First-principles data

* otherwise chlorine-terminated Si(001)-2×1 surface, reaction SiH2Br2(g) → SiH2Br* + Br* (dissociative adsorption) at the two atoms of one dimer (bare Si and bare Si), computational cell spanning 2.36 nm^2: transition-state theory on HSE06-D3(BJ)//r2SCAN+rVV10 with a ωB97M-V cluster correction (remark: r2SCAN+rVV10 missed its lab check on barriers) log10 of the rate of crossing the barrier in s⁻¹ (from the gas at 1 Torr, per free site, 600 °C) 4.4, log10 of the rate of crossing the barrier in s⁻¹ (from the gas at 1 Torr, per free site, 800 °C) 3.7, log10 of the rate of crossing the barrier in s⁻¹ (from the gas at 1 Torr, per free site, 1000 °C) 3.4, log10 of the rate constant of crossing the barrier in s⁻¹ (from the adsorbed state, 400 °C) 10.7, log10 of the rate constant of crossing the barrier in s⁻¹ (from the adsorbed state, 600 °C) 11.0, log10 of the rate constant of crossing the barrier in s⁻¹ (from the adsorbed state, 800 °C) 11.2
* hydrogen-covered AlN(000-1), reaction SiH4(g) + H* → SiH3* + H2(g) (exchange with a surface group; the molecule's H atom bonds to the surface group's H atom, and the rest of the molecule stays on the surface) at a surface N atom, fractional H surface coverage 0.75, slab supercell with 1.00 nm² surface area per side: transition-state theory on ωB97M-V//r2SCAN+rVV10 (remark: not checked against measurements) log10 of the rate of crossing the barrier in s⁻¹ (from the gas at 1 Torr, per free site, 1100 °C) 0.6, log10 of the rate of crossing the barrier in s⁻¹ (from the gas at 1 Torr, per free site, 1350 °C) 1.0, log10 of the rate of crossing the barrier in s⁻¹ (from the gas at 1 Torr, per free site, 1600 °C) 1.3, log10 of the rate constant of crossing the barrier in s⁻¹ (from the adsorbed state, 1100 °C) 8.1
* clean Si-terminated Ge(001)-(2×1), reaction SiH4(g) → SiH3* + H* (dissociative adsorption) at the two atoms of one dimer (bare Si and bare Si), 2.56 nm² simulation cell: transition-state theory on RPBE//r2SCAN+rVV10 (remark: r2SCAN+rVV10 missed its lab check on barriers) log10 of the rate of crossing the barrier in s⁻¹ (from the gas at 1 Torr, per free site, 300 °C) -0.4, log10 of the rate of crossing the barrier in s⁻¹ (from the gas at 1 Torr, per free site, 400 °C) 0.1, log10 of the rate of crossing the barrier in s⁻¹ (from the gas at 1 Torr, per free site, 500 °C) 0.5
* low-cristobalite SiO2(101) carrying 4.9 single (Q³) SiOH groups per 100 Å², reaction O-GaMe2* + H → O-GaMe(CH2)* + H2 (hydrogen abstraction by a radical; following O-H* + GaMe3 → O-GaMe2* + CH4; the grafted Ga is bonded to one O and one OH of the surface), computational cell spanning 1.63 nm^2: transition-state theory on rev-vdW-DF2//r2SCAN+rVV10 (remark: not checked against measurements) log10 of the rate of crossing the barrier in s⁻¹ (from the gas at 1 Torr, per free site, 100 °C) 4.4, log10 of the rate of crossing the barrier in s⁻¹ (from the gas at 1 Torr, per free site, 200 °C) 4.5, log10 of the rate of crossing the barrier in s⁻¹ (from the gas at 1 Torr, per free site, 300 °C) 4.7, log10 of the rate of crossing the barrier in s⁻¹ (from the gas at 1 Torr, per free site, 400 °C) 4.8
* ZrF4(100) in the β phase, ligand transfer F* + GeCl4 → Cl* + GeFCl3, which hands Cl to a top Zr atom (originally bonded to 6 F), in-plane supercell area: 1.54 nm2: transition-state theory on r2SCAN+rVV10 (remark: this method missed its lab check on barriers; the products lie above the transition state) log10 of the rate of crossing the barrier in s⁻¹ (from the gas at 1 Torr, per free site, 150 °C) -1.8, log10 of the rate of crossing the barrier in s⁻¹ (from the gas at 1 Torr, per free site, 250 °C) -1.4, log10 of the rate of crossing the barrier in s⁻¹ (from the gas at 1 Torr, per free site, 350 °C) -1.2, log10 of the rate constant of crossing the barrier in s⁻¹ (from the adsorbed state, 150 °C) 3.6, log10 of the rate constant of crossing the barrier in s⁻¹ (from the adsorbed state, 250 °C) 5.1, log10 of the rate constant of crossing the barrier in s⁻¹ (from the adsorbed state, 350 °C) 6.2
* NH2/NH-terminated β-Si3N4(0001) (6.0 NH2/nm², 6.0 NH/nm²), etch step (*N)2(*NH)TiF + H2O(g) → (*N)2TiF(OH)···*NH2 (H2O adding across the Ti-N back bond (to *NH); Ti in place of the reacting Si atom), lateral cell size: 1.50 nm²: transition-state theory on RPBE//r2SCAN+rVV10 (remark: r2SCAN+rVV10 missed its lab check on barriers) log10 of the rate of crossing the barrier in s⁻¹ (from the gas at 1 Torr, per free site, 25 °C) -13.5, log10 of the rate of crossing the barrier in s⁻¹ (from the gas at 1 Torr, per free site, 250 °C) -7.0, log10 of the rate of crossing the barrier in s⁻¹ (from the gas at 1 Torr, per free site, 600 °C) -3.5, log10 of the rate constant of crossing the barrier in s⁻¹ (from the adsorbed state, 25 °C) -6.9, log10 of the rate constant of crossing the barrier in s⁻¹ (from the adsorbed state, 250 °C) 0.9
* germanium (100) surface in the 2×1 reconstruction with one hydrogen atom at each end of every dimer, etch step (*Ge)GeF3 + HCl(g) → *GeH + GeClF3(g) (HCl breaking the last Ge-Ge back bond; once the site has reacted with 2 HF), lateral cell size: 1.28 nm²: transition-state theory on HSE06-D3(BJ)//r2SCAN+rVV10 (remark: r2SCAN+rVV10 missed its lab check on barriers; other bonds change too) log10 of the rate of crossing the barrier in s⁻¹ (from the gas at 1 Torr, per free site, 25 °C) -23.0, log10 of the rate of crossing the barrier in s⁻¹ (from the gas at 1 Torr, per free site, 250 °C) -12.0, log10 of the rate of crossing the barrier in s⁻¹ (from the gas at 1 Torr, per free site, 600 °C) -6.0, log10 of the rate constant of crossing the barrier in s⁻¹ (from the adsorbed state, 25 °C) -18.2, log10 of the rate constant of crossing the barrier in s⁻¹ (from the adsorbed state, 250 °C) -5.3, log10 of the rate constant of crossing the barrier in s⁻¹ (from the adsorbed state, 600 °C) 1.5
* Si(001)-(2×1)-H surface, one P atom located just below the surface reaction site, reaction Ge2H6(g) + H* → GeH3* + GeH4(g) (exchange with a surface group; the two bonds swap partners) at a surface Si atom, 2.36 nm² simulation cell: transition-state theory on rev-vdW-DF2//r2SCAN+rVV10 (remark: not checked against measurements; a lower path may exist; its electronic state is in doubt) log10 of the rate of crossing the barrier in s⁻¹ (from the gas at 1 Torr, per free site, 400 °C) -8.1, log10 of the rate of crossing the barrier in s⁻¹ (from the gas at 1 Torr, per free site, 600 °C) -5.4, log10 of the rate of crossing the barrier in s⁻¹ (from the gas at 1 Torr, per free site, 800 °C) -3.7, log10 of the rate of crossing the barrier in s⁻¹ (from the gas at 1 Torr, per free site, 1000 °C) -2.5, log10 of the rate constant of crossing the barrier in s⁻¹ (from the adsorbed state, 400 °C) 0.8, log10 of the rate constant of crossing the barrier in s⁻¹ (from the adsorbed state, 600 °C) 3.8
* 4H-SiC(000-1) with bilayer steps and an adsorbed H layer, reaction SiH3(g) + H* → SiH4(g) (abstraction by a radical) at a surface Si atom at a step's edge, 2.62 nm² simulation cell: transition-state theory on RPBE//r2SCAN+rVV10 (remark: r2SCAN+rVV10 missed its lab check on barriers; a barrierless path may exist) log10 of the rate of crossing the barrier in s⁻¹ (from the gas at 1 Torr, per free site, 1100 °C) 3.9, log10 of the rate of crossing the barrier in s⁻¹ (from the gas at 1 Torr, per free site, 1350 °C) 4.1, log10 of the rate of crossing the barrier in s⁻¹ (from the gas at 1 Torr, per free site, 1600 °C) 4.3
* CaF2(111), ligand transfer F* + SiCl4 → Cl* + SiFCl3, which hands Cl to a top Ca atom (originally bonded to 7 F), in-plane supercell area: 1.52 nm2: transition-state theory on ωB97M-V//r2SCAN+rVV10 (remark: r2SCAN+rVV10 missed its lab check on barriers) log10 of the rate of crossing the barrier in s⁻¹ (from the gas at 1 Torr, per free site, 150 °C) 1.2, log10 of the rate of crossing the barrier in s⁻¹ (from the gas at 1 Torr, per free site, 250 °C) 1.2, log10 of the rate of crossing the barrier in s⁻¹ (from the gas at 1 Torr, per free site, 350 °C) 1.2, log10 of the rate constant of crossing the barrier in s⁻¹ (from the adsorbed state, 150 °C) 8.1, log10 of the rate constant of crossing the barrier in s⁻¹ (from the adsorbed state, 250 °C) 9.0, log10 of the rate constant of crossing the barrier in s⁻¹ (from the adsorbed state, 350 °C) 9.5
* hydroxylated (110) face of rutile SnO2 with 4.7 terminal OH and 4.7 bridging OH per nm², reaction O-InMe2* + H2O → O-InMe(OH)* + CH4 (co-reactant's ligand exchange; following O-H* + InMe3 → O-InMe2* + CH4; the grafted In is bonded to one O and one OH of the surface), 1.29 nm² simulation cell: transition-state theory on RPBE//r2SCAN+rVV10 (remark: r2SCAN+rVV10 missed its lab check on barriers; a lower path may exist; sensitive to the slab's thickness) log10 of the rate of crossing the barrier in s⁻¹ (from the gas at 1 Torr, per free site, 100 °C) -9.3, log10 of the rate of crossing the barrier in s⁻¹ (from the gas at 1 Torr, per free site, 200 °C) -6.8, log10 of the rate of crossing the barrier in s⁻¹ (from the gas at 1 Torr, per free site, 300 °C) -5.1, log10 of the rate of crossing the barrier in s⁻¹ (from the gas at 1 Torr, per free site, 400 °C) -3.9, log10 of the rate constant of crossing the barrier in s⁻¹ (from the adsorbed state, 100 °C) -1.7, log10 of the rate constant of crossing the barrier in s⁻¹ (from the adsorbed state, 200 °C) 1.5
* otherwise clean GaAs(001)-c(4×4)α, reaction H2(g) + CH3* → H* + CH4(g) (exchange with a surface group; the molecule's H atom bonds to the surface group's C atom, and the rest of the molecule stays on the surface) at a surface Ga atom, a neighbouring As bears H, the dimer is the middle one of its block, 1.28 nm² cell: transition-state theory on HSE06-D3(BJ)//r2SCAN+rVV10 (remark: not checked against measurements) log10 of the rate of crossing the barrier in s⁻¹ (from the gas at 1 Torr, per free site, 400 °C) -9.3, log10 of the rate of crossing the barrier in s⁻¹ (from the gas at 1 Torr, per free site, 550 °C) -6.7, log10 of the rate of crossing the barrier in s⁻¹ (from the gas at 1 Torr, per free site, 700 °C) -5.0